First-principles data

Q: What does DFT-r2SCAN give for AgCs2F6La (Fm-3m)?
A: The computed least direct gap is 3.89 eV.

Task: estimate the r2SCAN+rVV10 result for Be2P2Se6 (R-3).
Answer: density-of-states mass of the electrons 2.47 mₑ, electron mass in the lightest direction 0.32 mₑ, electrons' distance to the next band at their edge 0.34 eV, density-of-states mass of the holes 2.85 mₑ, hole mass in the lightest direction 0.38 mₑ and holes' distance to the next band at their edge 0.69 eV

Q: What does DFT-HSE06 give for Ga2InSe3 (C2/m)?
A: The computed least direct gap is 1.44 eV.

Task: estimate the r2SCAN+rVV10 result for Ag2Br6Te (R-3).
Answer: density-of-states mass of the electrons 7.30 mₑ, electron mass in the lightest direction 1.36 mₑ, electron mass in the heaviest direction 3.33 mₑ, electrons' distance to the next band at their edge 0.28 eV, density-of-states mass of the holes 8.28 mₑ and hole mass in the lightest direction 2.32 mₑ

Task: estimate the DFT-r2SCAN result for BaGaOSb (Pmc2_1).
Answer: magnetic moment 0.0 μB/atom

Q: What does DFT-PBE give for Cl2Pt2Te (Ibam)?
A: The density is 6.73 g/cm³, the energy above competing phases is -17 meV/atom and the cohesive energy is 3.69 eV/atom.

Task: estimate the the Bethe-Salpeter equation (on r2SCAN's bands) result for Li2SrGeS4 (I-42m).
Answer: binding energy of the lowest singlet exciton by the Bethe-Salpeter equation 0.250 eV

Q: What does anisotropic Eliashberg theory in r2SCAN give for Se8Tl7 (Fm-3m)?
A: The superconducting temperature by anisotropic Eliashberg theory in r2SCAN is 4.8 K.